Computed values

AgHg2TcF6 [P2/m, #10]
functional: DFT (r2SCAN)
total DOS at the Fermi energy calculated with SOC: 0.14 per eV per atom

Dy2ReB6 [Pbam, #55]
functional: DFT (r2SCAN)
total DOS at the Fermi energy calculated with SOC: 0.18 per eV per atom